Calculated properties

- monoclinic ZrO2 (P21/c), Cl on O's site next to a vacancy of O, charge -2, spin 1/2, on the O site with 4 Zr at a mean 2.21 Å and the O site with 3 Zr at a mean 2.09 Å, about C1 symmetry, nucleus: Zr with 7 O at 2.05 to 2.40 Å, 5.65 Å from the atom with the most spin: DD-PBE0 on HSE06 geometries (remark: not checked against measurements) quadrupole interaction constant eQV_zz/h for zirconium-91 23.2 MHz
- monoclinic Hf1 O4 Zr1 (Pc), complex of an O-site vacancy and a Hf-site vacancy (V_{O}–V_{Hf}), polar orthorhombic phase, Hf and Zr in alternate (001) planes, charge -1, spin 1/2, on the O site with 2 Hf and 1 Zr at a mean 2.11 Å, about C1 symmetry, nucleus: Zr with 7 O at 2.04 to 2.29 Å, 2.1 Å from the atom with the most spin: hybrid DFT (HSE06) (remark: this charge is never the stable one) quadrupole interaction constant eQV_zz/h for zirconium-91 -25.5 MHz, η 0.43, spin density integrated over the atom's Voronoi cell -0.015 electrons, s-orbital spin population in the atom's PAW sphere -0.003 electrons, p-orbital spin population in the atom's PAW sphere -0.001 electrons, atomic d spin population ρd (PAW sphere) -0.012 electrons